Compound & Symmetry & Case & Theory & Remark & Result \\
\hline
Rh2Cu2WTi & No. 44 & - & PET-OMat-S (machine-learned potential) & - & average volume per atom 14.2 Å^3/atom \\
Np2S5 & No. 137 & - & HSE06 hybrid DFT & - & mean density of states in a window of roughly ±0.4 eV centred on EF 0.268 states/eV per atom; spin polarization around the Fermi energy 65.69 % \\
MoWTaS6 & No. 8 & (001) biaxial strain, ε = +2% & r2SCAN+D3(BJ) & - & longest center-to-vertex distance in the Ta coordination polyhedron 2.454 Å; strain along the (001) plane normal -0.612 % \\
InNa2H5 & No. 123 & - & N12 & without LO-TO splitting & ω_max(Γ) 1770 cm^-1 \\
Ga2Ni4FeMn & No. 123 & - & DFT (PBEsol) & - & average volume per atom 11.5 Å^3/atom \\
Y2MgSiN4 & No. 121 & - & mBJ & - & calculated band-gap energy 2.72 eV \\
Ti4Mn3Fe & I4/mmm & +0.8% uniaxial strain along [001] & SevenNet-0 (machine-learned potential) & - & average volume per atom 13.3 Å^3/atom \\
Hg6PbCdSe8 & No. 6 & - & r2SCAN meta-GGA & - & calculated band-gap energy 0.20 eV \\